{"formula": "Cu15AgAl4", "sg": "P4/mmm", "xc": "r²SCAN", "bulk modulus [GPa]": 150}
{"formula": "PtAu₃Ga₂", "sg": "#36", "xc": "r²SCAN", "density [g/cm³]": 15.13, "energy above competing phases [meV/atom]": 60, "cohesive energy [eV/atom]": 3.84, "states at Fermi level [per eV per atom]": 0.26}